tetragonal HfZrC2 (hafnium zirconium carbide) [P4/mmm] | GGA-PBE (remark: doubtful: it includes the strain energy of another functional's geometry) | formation energy referenced to the Fm-3m phases of HfC and ZrC 2.624 meV per atom